r2SCAN gives VNiAs$_2$ in Pmn2$_1$, No. 31 a computed bandgap energy of 0.00 eV.
LDA predicts that PbGeO2 in Cm (at 2 GPa) has a computed bandgap energy of 1.28 eV.